Simulation summary

crystal	space group	system	experimental value	functional	result
LiAl(CO3)2	R-3, No. 148	compare: mixture	-	DFT (LDA)	volume in the local-density approximation 8.26 Å³/atom; E_f (LDA) -2.272 eV atom⁻¹
RuVO5	C2/c, No. 15	-	-	r2SCAN+U	net magnetic moment μ 0.00 μ_B/atom
PI4Cl3	P21/m	-	-	r2SCAN+D4	net magnetic moment μ 0.00 μ_B/atom
LuCd2TaO6	C2/m	-	-	r2SCANh	cell volume per atom 12.7 Å³/atom
MoGeSi	Pnma, No. 62	-	-	DFT-r2SCAN	cell volume per atom 14.9 Å³/atom
Sr3TeO6	P21/c, No. 14	-	-	DFT-PBE	net magnetic moment μ 0.00 μ_B/atom
K2AuAs	Cmcm	-	-	DFT-HSE06	calculated electronic band gap 1.53 eV
KOs2O5(OH)	C2	-	-	r2SCAN+rVV10	cell volume per atom 13.3 Å³/atom
YTiF6	Immm, No. 71	-	-	r2SCAN+U	formation enthalpy -4.04 eV atom⁻¹
Sr2GeP4	P-4c2	-	-	DD-r2SCANH with spin-orbit coupling	calculated electronic band gap 0.45 eV
Na2MnCl6	R-3	-	-	DFT-r2SCAN	calculated density 2.46 g/cm3; cohesive energy (E_coh) 3.03 eV atom⁻¹
NaYSnS4	P4122, No. 91	-	-	DFT-r2SCAN	cell volume per atom 25.1 Å³/atom
Co8O3(PO4)4Cl	P1, No. 1	-	-	r2SCAN+U	net magnetic moment μ 0.03 μ_B/atom
VMoBr6	P42/m, No. 84	-	-	r2SCAN+U+rVV10	net magnetic moment μ 0.00 μ_B/atom
KFeS2	C2/c, No. 15	-	density 2.563 g/cm³	DFT-PBE	calculated density 2.36 g/cm3; cohesive energy (E_coh) 3.60 eV atom⁻¹
NaBaYF6	P-6	-	-	DFT-r2SCAN	net magnetic moment μ 0.00 μ_B/atom